First-principles data

Na2AuNbO4 (P-6m2, hexagonal)
functional: PBE
D(E) averaged from about 0.2 eV below to about 0.2 eV above E_F: 0.161 states/eV per atom